{"formula": "hexagonal Ge1 Ni2 Sb1", "sg": "No. 187", "xc": "DFT (PBEsol)", "remark": "doubtful", "density of states within about 0.2 eV of the Fermi level [states/eV per atom]": 0.502}
{"formula": "AuCd2InSe4", "sg": "Cm", "xc": "DFT (PBEsol)", "calculated band gap [eV]": 0.00}
{"formula": "tetragonal Mg1 O2 Sr1", "sg": "No. 129", "xc": "r2SCAN+rVV10", "formation energy [eV per atom]": -2.93}
{"formula": "triclinic ordered Cd0.5Zn0.5GeSb0.5P1.5", "sg": "No. 1", "case": "at 8 gigapascals", "xc": "r2SCAN meta-GGA", "volume [Å³ per atom]": 21.1}
{"formula": "monoclinic Cd1 Hg5 Se2 Te4", "sg": "No. 8", "xc": "r2SCAN+D3(BJ)", "formation energy [eV per atom]": -0.25}
{"formula": "BaGeN2", "sg": "P4/nmm", "xc": "r2SCAN+rVV10", "formation energy [eV per atom]": -0.47}
{"formula": "stannite-type Cu2HgSiTe4", "xc": "r2SCAN0", "calculated smallest direct gap [eV]": 1.585}
{"formula": "trigonal ordered Hg0.125Zn0.875S0.75Se0.25", "sg": "No. 156", "xc": "PET-OMAD-S (machine-learned potential)", "volume [Å³ per atom]": 20.7}
{"formula": "rhombohedral Ag2 Hf1 I6", "sg": "No. 148", "case": "lattice parameters set to Na2HfI6 values", "xc": "DD-r2SCANH", "calculated smallest direct gap [eV]": 3.087}
{"formula": "trigonal Al3 Cu1 Ni2", "sg": "No. 164", "xc": "DFT (PBEsol)", "density of states within about 0.2 eV of the Fermi level [states/eV per atom]": 0.261}
{"formula": "rhombohedral Cd1 Ga4 Sb4 Se1", "sg": "No. 160", "xc": "r2SCAN meta-GGA", "remark": "without LO-TO splitting", "highest zone-center phonon frequency [cm⁻¹]": 242}
{"formula": "AgCuGa2O4", "sg": "P-6m2", "case": "-2.4% biaxial strain in the (0001) plane", "xc": "PET-OMat-S (machine-learned potential)", "volume [Å³ per atom]": 11.5}
{"formula": "Au2Ga2Te3Se", "sg": "C2", "case": "-1.2% biaxial strain in the (001) plane", "xc": "SevenNet-l3i5 (machine-learned potential)", "lowest optical phonon at the zone centre (negative if imaginary) [cm⁻¹]": 11.57}
{"formula": "MnNi2SnN", "sg": "P4/mmm", "xc": "r2SCAN+rVV10", "volume [Å³ per atom]": 11.9}
{"formula": "rhombohedral Pd3 S2", "sg": "No. 155", "xc": "r2SCAN meta-GGA", "density of states within about 0.2 eV of the Fermi level [states/eV per atom]": 0.355}
{"formula": "orthorhombic Fe1 Ir3", "sg": "No. 69", "xc": "DFT (PBEsol)", "density of states within about 0.4 eV of the Fermi level [states/eV per atom]": 1.050, "spin polarisation near the Fermi level [%]": 1.95, "highest zone-centre vibration of the computed cell [cm⁻¹]": 229.3, "largest spin moment on one atom [μB]": 2.421}
{"formula": "LiTaSe3", "sg": "R3c", "xc": "HSE06 hybrid DFT", "volume [Å³ per atom]": 22.0}
{"formula": "tetragonal Al3 As2 Cu1 Se2", "sg": "No. 115", "xc": "DFT (PBEsol)", "elastic Debye temperature [K]": 332.6}
{"formula": "rhombohedral Al1 Ge1 Se1", "sg": "No. 166", "case": "lattice parameters set to AlGeTe values", "xc": "HSE06+D3(BJ)", "calculated band gap [eV]": 1.05}
{"formula": "monoclinic Ag2 Cu3 Ir1", "sg": "No. 10", "xc": "SevenNet-l3i5 (machine-learned potential)", "bulk modulus [GPa]": 141}
{"formula": "tetragonal ordered In0.25Ga0.25Al0.5N", "sg": "No. 121", "case": "+2.4% (001) biaxial strain", "xc": "mBEEF", "volume [Å³ per atom]": 12.0}
{"formula": "tetragonal Al1 Ga2 In3 Sb6", "sg": "No. 115", "xc": "r2SCAN meta-GGA", "lowest optical phonon at the zone centre (negative if imaginary) [cm⁻¹]": 34.92, "mean lattice thermal conductivity at 300 K [W/(m K)]": 13.35, "lattice thermal conductivity across the c axis at 300 K [W/(m K)]": 15.04, "lattice thermal conductivity along the c axis at 300 K [W/(m K)]": 9.979, "mean lattice thermal conductivity at 300 K with a single isotope of each element [W/(m K)]": 13.47}
{"formula": "orthorhombic Be1 Cl3 Cs1", "sg": "No. 36", "xc": "DD-RSH-CAM", "calculated band gap [eV]": 9.20}
{"formula": "tetragonal Ag1 Pd1 Pt1 Zn1", "sg": "No. 139", "xc": "r2SCAN meta-GGA", "density of states within about 0.2 eV of the Fermi level [states/eV per atom]": 0.301}
{"formula": "TiGaB", "sg": "P-6m2", "case": "-1% biaxial strain in the (0001) plane", "xc": "HSE06 hybrid DFT", "density of states within about 0.2 eV of the Fermi level [states/eV per atom]": 0.102, "energy relative to the unstrained cell [meV/atom]": 3.601, "mean in-plane stress, positive in tension [GPa]": -4.879}
{"formula": "monoclinic Ga2 S2 Te1", "sg": "No. 9", "xc": "vdW-DF-cx", "volume [Å³ per atom]": 25.0}
{"formula": "monoclinic S4 Se2 Ti3", "sg": "No. 12", "case": "at 4 gigapascals", "xc": "rVV10", "remark": "without LO-TO splitting", "highest zone-center phonon frequency [cm⁻¹]": 361}
{"formula": "tetragonal As4 Be1 Mg1 Si2", "sg": "No. 82", "xc": "r2SCAN meta-GGA", "volume [Å³ per atom]": 21.2}
{"formula": "Ti2MoSi", "sg": "P42/mmc", "xc": "HSE06 hybrid DFT", "remark": "doubtful: it includes the strain energy of another functional's geometry", "formation energy [eV per atom]": -0.42}
{"formula": "tetragonal Ag2 Au4 La1", "sg": "No. 139", "xc": "WC", "formation energy [eV per atom]": -0.41}
{"formula": "orthorhombic Ni3 S1", "sg": "No. 63", "case": "+3% (001) biaxial strain", "xc": "r2SCAN+rVV10", "volume [Å³ per atom]": 11.4}
{"formula": "cubic Co1 In1 Ir1 Ti1", "sg": "No. 216", "xc": "r2SCAN meta-GGA", "formation energy [eV per atom]": -0.50}